1. Au6InSn (space group Cmmm), +2.25% shear strain between [100] and [010]: r2SCAN meta-GGA R at 589 nm 73.77 %, refractive index n (λ = 589 nm) 1.719, extinction coefficient κ (λ = 589 nm) 4.338, extinction coefficient κ (λ = 193 nm) 1.759
2. RhNi<sub>2</sub>Cu<sub>5</sub> (space group C2/m): DFT (PBEsol) R at 589 nm 64.63 %, refractive index n (λ = 589 nm) 2.435, extinction coefficient κ (λ = 589 nm) 3.967, refractive index n (λ = 193 nm) 1.247, extinction coefficient κ (λ = 193 nm) 1.866
3. Al<sub>2</sub>Zr<sub>2</sub>TeSe (space group P4mm), under biaxial strain of +1% in the (110) plane: r2SCAN meta-GGA R at 589 nm 57.76 %, refractive index n (λ = 589 nm) 2.658, extinction coefficient κ (λ = 589 nm) 3.434, refractive index n (λ = 193 nm) 1.530, extinction coefficient κ (λ = 193 nm) 2.322
4. Ta<sub>3</sub>W<sub>2</sub>Mo<sub>3</sub> (space group Pmmm), (001) in-plane biaxial strain of +2%, no out-of-plane cell relaxation: r2SCAN meta-GGA R at 589 nm 53.49 %, refractive index n (λ = 589 nm) 3.360, extinction coefficient κ (λ = 589 nm) 3.144, refractive index n (λ = 193 nm) 1.177, extinction coefficient κ (λ = 193 nm) 3.151
5. V<sub>5</sub>Ru<sub>4</sub>Pt (space group P4/mmm): DFT (PBEsol) R at 589 nm 64.75 %, refractive index n (λ = 589 nm) 4.785, extinction coefficient κ (λ = 589 nm) 4.564, refractive index n (λ = 193 nm) 0.845, extinction coefficient κ (λ = 193 nm) 2.647
6. NdCuCoP<sub>2</sub> (space group I-4m2): DFT (PBEsol) R at 589 nm 50.74 %, refractive index n (λ = 589 nm) 2.664, extinction coefficient κ (λ = 589 nm) 2.865, refractive index n (λ = 193 nm) 2.059, extinction coefficient κ (λ = 193 nm) 2.259
7. In<sub>2</sub>AlP<sub>3</sub> (space group C2/m), under biaxial strain of +1.5% in the (001) plane: DFT (PBEsol) R at 589 nm 57.76 %, refractive index n (λ = 589 nm) 4.321, extinction coefficient κ (λ = 589 nm) 3.551, refractive index n (λ = 193 nm) 0.855, extinction coefficient κ (λ = 193 nm) 2.528
8. In (space group Immm): DFT (PBEsol) R at 589 nm 88.61 %, refractive index n (λ = 589 nm) 1.170, extinction coefficient κ (λ = 589 nm) 6.032, refractive index n (λ = 193 nm) 0.117, extinction coefficient κ (λ = 193 nm) 1.812; vs measured: In (I4/mmm): refractive index = 1.03 (at 633 nm)
9. HfO<sub>2</sub> (space group Pa-3), at the lattice parameters of PtO<sub>2</sub>: G0W0+BSE R at 589 nm 14.03 %, refractive index n (λ = 589 nm) 2.198; vs measured: unstrained HfO2 (phase not stated): refractive index = 1.95 (infrared)
10. PtGe (space group P6<sub>3</sub>/mmc): AM05 R at 589 nm 60.53 %, refractive index n (λ = 589 nm) 2.269, extinction coefficient κ (λ = 589 nm) 3.508, refractive index n (λ = 193 nm) 1.599, extinction coefficient κ (λ = 193 nm) 2.304
11. CePtSi (space group I4<sub>1</sub>md), under an applied pressure of 4.5 GPa: DFT (PBEsol) R at 589 nm 56.64 %, refractive index n (λ = 589 nm) 2.435, extinction coefficient κ (λ = 589 nm) 3.266, refractive index n (λ = 193 nm) 1.559, extinction coefficient κ (λ = 193 nm) 2.025
12. 4H-Ge (space group P63/mmc), +3% shear strain between [11-20] and [1-100]: HSE06 hybrid DFT (remark: doubtful: the k-mesh, or the interpolation on it, may be too coarse) R at 589 nm 43.68 %, refractive index n (λ = 589 nm) 4.816; vs measured: unstrained Ge (Fd-3m): refractive index = 4 (rounded)
13. Ta<sub>6</sub>Bi<sub>2</sub>P (space group P-62m): r2SCAN meta-GGA R at 589 nm 62.97 %, refractive index n (λ = 589 nm) 3.203, extinction coefficient κ (λ = 589 nm) 4.115, refractive index n (λ = 193 nm) 1.804, extinction coefficient κ (λ = 193 nm) 2.371
14. RuB (space group P-6m2), at 4.5 GPa: DFT (PBEsol) R at 589 nm 44.54 %, refractive index n (λ = 589 nm) 3.613, extinction coefficient κ (λ = 589 nm) 2.187, refractive index n (λ = 193 nm) 2.352, extinction coefficient κ (λ = 193 nm) 2.042
15. La2Ir3RhGe4 (space group P-4m2), at 10 GPa: DFT (PBEsol) R at 589 nm 51.56 %, refractive index n (λ = 589 nm) 2.744, extinction coefficient κ (λ = 589 nm) 2.940, refractive index n (λ = 193 nm) 2.208, extinction coefficient κ (λ = 193 nm) 1.963
16. CdAl<sub>2</sub>HfO<sub>6</sub> (space group P-6m2): r2SCAN meta-GGA R at 589 nm 6.759 %, refractive index n (λ = 589 nm) 1.694, extinction coefficient κ (λ = 589 nm) 0.097, refractive index n (λ = 193 nm) 2.111, extinction coefficient κ (λ = 193 nm) 0.595
17. CaCu<sub>2</sub>VS<sub>4</sub> (space group I-42m), under an applied pressure of 3 GPa: DFT (PBEsol) R at 589 nm 36.73 %, refractive index n (λ = 589 nm) 3.385, extinction coefficient κ (λ = 589 nm) 1.474, refractive index n (λ = 193 nm) 1.782, extinction coefficient κ (λ = 193 nm) 1.279
18. Sc<sub>2</sub>FeIn (space group P4/mmm): OFR2 R at 589 nm 49.42 %, refractive index n (λ = 589 nm) 3.632, extinction coefficient κ (λ = 589 nm) 2.696, refractive index n (λ = 193 nm) 0.945, extinction coefficient κ (λ = 193 nm) 2.038
19. Hf6CrSn2 (space group P-62m), +2.4% biaxial strain in the (10-10) plane: DFT (PBEsol) R at 589 nm 51.47 %, refractive index n (λ = 589 nm) 3.475, extinction coefficient κ (λ = 589 nm) 2.935, refractive index n (λ = 193 nm) 1.745, extinction coefficient κ (λ = 193 nm) 2.303
20. Cu<sub>2</sub>SiSe<sub>3</sub> (space group Cm), Cm ordered phase, 50% dissimilar pairs: DFT (PBEsol) (remark: doubtful: it relaxed to a cell whose proportions differ from the given one's by over 8%) R at 589 nm 34.09 %, refractive index n (λ = 589 nm) 3.336, extinction coefficient κ (λ = 589 nm) 1.203, refractive index n (λ = 193 nm) 1.883, extinction coefficient κ (λ = 193 nm) 2.095
21. InB3NP3 (space group Pm): r2SCAN meta-GGA (remark: doubtful: the result may have an error that comes from the set-up or the analysis) R at 589 nm 32.24 %, refractive index n (λ = 589 nm) 2.702, extinction coefficient κ (λ = 589 nm) 1.498
22. Ti2Ru8Zn3InGa2 (space group I4/mmm): r2SCAN meta-GGA R at 589 nm 42.70 %, refractive index n (λ = 589 nm) 3.260, extinction coefficient κ (λ = 589 nm) 2.147, refractive index n (λ = 193 nm) 1.506, extinction coefficient κ (λ = 193 nm) 2.057
23. γ-GeTe (space group Pnma), at 4 GPa: LAK R at 589 nm 79.17 %, refractive index n (λ = 193 nm) 1.673, extinction coefficient κ (λ = 193 nm) 1.478; vs measured: GeTe (distorted rock-salt, R3m) at ambient pressure: refractive index = 6 (electronic part, low-frequency (long-wavelength) limit)
24. NiNbO<sub>3</sub> (space group R-3c): r2SCAN meta-GGA (remark: doubtful: two programs disagree under PBEsol) R at 589 nm 22.62 %, extinction coefficient κ (λ = 589 nm) 1.110, extinction coefficient κ (λ = 193 nm) 1.343